Computed values

We ran r2SCAN on HfGeSe4 (space group I41/a) (-1.2% uniaxial strain along [100]) (remark: without LO-TO splitting) and found that its maximum zone-center phonon frequency (no LO-TO splitting) is 257 cm^-1.
We ran PBEsol on RbPBr₆ (space group C2/m) (using the RbPCl₆ cell parameters) and found that its calculated bandgap is 0.0 eV.